Task: estimate the RPBE//r2SCAN+rVV10 result for the removal of one surface atom as HfF4(g) on initially bare monoclinic HfO2(-111), after replacing 5.3 O per nm² by 2 F each (1.31 nm² cell) (remark: not checked against measurements; an upper bound).
Answer: ΔE$_{removal}$ at the most favorable site found, with any ligands drawn from the surface 2.27 eV

Task: estimate the scalar-relativistic ωB97M-V result for the Ar + Ti system (two neutral atoms in free space) (lowest-energy spin-unrestricted solution found) (remark: unlike r2SCAN's).
Answer: net unpaired electron count at an internuclear distance of 1.1 Å 2, net unpaired electron count at an internuclear distance of 1.8 Å 2, net unpaired electron count at an internuclear distance of 2 Å 2, net unpaired electron count at an internuclear distance of 2.2 Å 2, net unpaired electron count at an internuclear distance of 2.4 Å 2 and net unpaired electron count at an internuclear distance of 2.6 Å 2